Crystal, Symmetry, Case, Method, Result
rhombohedral Nd2BiSb, R-3m, -, r²SCAN+rVV10, ΔHf -1.33 eV/atom
tetragonal Sc4ZrN4, I4/m, -, r2SCAN, ρph(300 K) along the best-conducting direction (r2SCAN) 23.52 μΩ·cm
NiV2O6, P-1, -, r²SCAN+U+rVV10, ΔHf -2.09 eV/atom
tetragonal NaSn3Se4, I4/mmm, -, "r²SCAN+rVV10, from the Fermi surface", average plasma frequency 3.20 eV
Na3Sr2SbO6, Fddd, (010) surface, r2SCAN, surface energy per unit area 0.67 J m⁻²
tetragonal FeRh5Ga4, P4/mmm, -, r2SCAN, modulus of rigidity 82 GPa; E-modulus 218 GPa
CsCu2TaSe4, Ama2, -, HSE06, calculated lowest direct bandgap 2.75 eV; calculated band gap with SOC 2.68 eV
tetragonal AgIn3Sb2Te2, P-4m2, -, Boltzmann equation in r²SCAN+rVV10, off-diagonal share of the lattice thermal conductivity at room temperature from r2SCAN Boltzmann transport 3.08 %; average phonon linewidth-to-frequency ratio at room temperature from the Boltzmann transport equation with r2SCAN 2.69 %
Cu3VTe3Se, R3m, -, r2SCAN, modulus of rigidity 22 GPa; E-modulus 54 GPa
Mg2GaSbO6, R3, -, "AMSET without the carriers' screening of phonons (r²SCAN's bands fitted to HSE06's, with spin-orbit coupling)", "fraction of electron scattering due to polar phonons in the pure crystal at 900 K 97 %; n-type power factor anisotropy at 900 K (AMSET, best-axis peak over worst-axis value at the same doping) 1.2; n-type PF_max at 900 K (AMSET, best axis) 2.6 μW/(cm K²); electron conductivity σn at 900 K (10¹⁹ electrons/cm³, AMSET) 17 S/cm; electron drift mobility μ computed using AMSET at a carrier density of 10¹⁹ cm⁻³ and 900 K 11 cm²/Vs"
monoclinic PdV2O6, C2/c, -, r²SCAN+U, r2SCAN+U BTE 4ph share of heat-carrying phonon scattering at room temperature 22.5 %
Li2CdSiTe4, I-42m, -, r2SCAN, cell volume per atom 30.6 A^3/atom